Simulation summary

MACE-MPA-0 (machine-learned potential) predicts that Ca2AgGe2 (space group C2/m) (remark: without LO-TO splitting) has a top zone-centre optical mode of 210 cm^-1.

GGA-PBEsol gives hcp Cu (space group P6_3/mmc) (+3% (0001) biaxial strain) (remark: without LO-TO splitting) a top zone-centre optical mode of 262 cm^-1.

N12 predicts that Ni9GaGe2 (space group I4/mmm) (I4/mmm order with 67% unlike pairs) has a magnetization M of 0.03 μB per atom.

r²SCAN gives HfCuIn (space group P-62m) (+1% (0001) biaxial strain) a D(E) averaged from about 0.2 eV below to about 0.2 eV above EF of 0.347 states/eV per atom, a strain energy of 2.188 meV atom⁻¹ and a direction-averaged in-plane stress σip (positive for tension) of 1.639 GPa.

evGW@r²SCAN gives Mg3Nb6O11 (space group P-3m1) (-0.75% (10-10) biaxial strain) a calculated energy band gap of 1.35 eV.

N12 predicts that C14H12N2O4 (space group P-1) (remark: doubtful: it includes the strain energy of another functional's geometry) has an E_f of -0.31 eV atom⁻¹.

r²SCAN gives Tl2VI5Br (space group I4mm) a crystallographic density Dx of 5.899 g/cm^3, an average nearest-neighbor distance ⟨dNN⟩ of 2.893 Å, an a of 8.408 Å, a unit-cell parameter c of 9.351 Å and a mean distance between the thallium site and the 12 closest atoms of 3.927 Å.

HSE gives W6Fe7 μ phase a magnetization M of 1.45 μB per atom.

TM gives TlPtF3 (space group Pm-3m) a calculated energy band gap of 0.00 eV.

TPSS predicts that Hf2TaGe2 (space group P4/mbm) has an E_f of -0.71 eV atom⁻¹.

HSE gives La2CdPtO6 (space group R-3) (+1.2% strain applied along the [1-100] axis) a volume per atom of 13.8 A^3/atom.

HSE06+BSE predicts that tetragonal scheelite LuNbO4 (+2.4% (001) biaxial strain) (remark: doubtful) has a binding energy of the lowest Q = 0 exciton of 0.866 eV, a spectral position of the lowest-energy bright exciton of 4.798 eV and an index of refraction at 589 nm (excitons included) of 2.212.

PBEsol+D3(BJ) predicts that C18H10I2N2 (space group P21/c) has a mh* (harmonic average over directions) of 2.643 m0.

AM05 gives K2H2Te (space group C2/c) (remark: doubtful) a mh* (harmonic average over directions) of 3.772 m0.

MACE-MPA-0 (machine-learned potential) predicts that NdY2O4Cl (space group P4/mmm) has an E_f of -3.32 eV atom⁻¹.

OFR2 gives Ba2SrY3Ag3In3 (space group Imm2) (remark: doubtful: it includes the strain energy of another functional's geometry) an E_f of -0.28 eV atom⁻¹.

HSE06+BSE gives ordered Ba0.5Sr0.5Ga2O4 (space group P1) an index of refraction at 589 nm (excitons included) of 1.922.

HSE gives SnMoSSe3 (space group Pm) (remark: doubtful: it includes the strain energy of another functional's geometry) an E_f of -0.33 eV atom⁻¹.

GGA-PBEsol gives TaWO5 (space group C2/c) (on the lattice of VWO5) an average nearest-neighbor distance ⟨dNN⟩ of 1.849 Å and a mean distance between the tantalum site and the 4 closest atoms of 1.840 Å.

LDA predicts that NbSn2Se6 (space group C2/m) has a D(E) averaged from about 0.2 eV below to about 0.2 eV above EF of 0.260 states/eV per atom.

HSE06+D3(BJ) predicts that VW3Se6Te2 (space group P-6m2) (remark: doubtful) has a calculated energy band gap of 0.31 eV.

SevenNet-l3i5 (machine-learned potential) predicts that NbNi8 (space group I4/mmm) (-0.75% biaxial strain in the (100) plane) has a strain energy of 1.228 meV atom⁻¹ and a direction-averaged in-plane stress σip (positive for tension) of -2.309 GPa.

r²SCAN+D3(BJ) gives C3H9ISn (space group P2_1/m) (under 3 GPa pressure) an a of 6.112 Å, a cell parameter along the b axis of 7.557 Å, a unit-cell parameter c of 6.497 Å, a crystallographic density Dx of 3.218 g/cm^3, an average nearest-neighbor distance ⟨dNN⟩ of 1.283 Å and a shortest center-to-vertex distance in the I coordination polyhedron of 2.831 Å.

r²SCAN predicts that Ba3Au4In2 (space group C2/m) (uniaxial strain ∥ [010]: -2.4%, transverse dimensions constant) (remark: doubtful) has a strain energy of 3.753 meV atom⁻¹.